Computed values

We ran r2SCAN meta-GGA on a Cd_Au center in AgAu [P6̄m2] (12.5% Cd-doped) and found that its density of states within about 0.4 eV of the Fermi energy is 0.261 states/eV per atom.